SrBaTi2O6 in Fm-3m was studied in SevenNet-l3i5 (machine-learned potential), where its ΔEf equals -3.1 eV per atom.